RbHg2F5 [Immm], neutral Rb vacancy, 32-atom cell, from the pure elements by HSE06 (remark: doubtful: it includes the strain energy of another functional's geometry) -> formation enthalpy 6.36 eV